Within HSE06 hybrid DFT, aluminum on the indium site with added fluorine near the interface of a-HfO2 on a-In2O3 (0.3 Å into the amorphous In2O3 from interface 1) (remark: one site in one model; the passivant doesn't stay bonded at the defect; not checked against measurements) is found to have a binding energy of F relative to a free F atom (positive if bound), Fermi level at midgap of amorphous In2O3 of 1.89 eV and an energy gain on capture of a free F atom (positive if bound), Fermi level at the a-In2O3 conduction band minimum of 2.90 eV.
a Ga dangling bond with three As back-bonds plus an added F atom near the interface between HfO2 and GaAs(110) (0.9 Å into the GaAs from interface 2, the lower (110) face of GaAs against HfO2) was studied in r2SCAN meta-GGA (remark: one site in one model; the site was built around H, so may be tight; a lower structure may be missing; the passivant also bonds to other atoms; not checked against measurements), where its binding energy of F relative to a free F atom (positive if bound), charge state 0 before and after binding equals 5.57 eV, its binding energy of F in the p-type limit (E_F at the GaAs VBM, free-atom reference, positive if bound) equals 4.76 eV, its F binding energy E_b (free-atom reference, positive if bound, E_F at GaAs midgap) equals 5.19 eV and its BE w.r.t. free F atom (positive = bound, E_F at GaAs CB edge) equals 5.57 eV.
an O vacancy with added F near the Al2O3/4H-SiC(0001) interface (0.8 Å into the amorphous Al2O3 from interface 1, the Si face, (0001), of 4H-SiC against Al2O3) was studied in HSE06 hybrid DFT (remark: one site in one model; includes a wider rearrangement of the stack; not checked against measurements), where its binding energy of F relative to a free F atom (positive if bound), charge state 0 before and after binding equals 4.09 eV, its E_bind(F) (isolated-atom reference, exothermic positive, E_F at midgap of 4H-SiC) equals 6.16 eV and its F removal energy referenced to the free atom at E_F = E_v + E_g of 4H-SiC (positive if bound) equals 4.97 eV.
Within HSE06 hybrid DFT, the nitrogen vacancy with added fluorine near the interface between Si3N4 and (001) silicon (2.1 Å into the amorphous Si3N4 from interface 1) (remark: one site in one model; includes a wider rearrangement of the stack; not checked against measurements) is found to have a binding energy of F relative to a free F atom (positive if bound), charge state -1 before and after binding of 6.45 eV.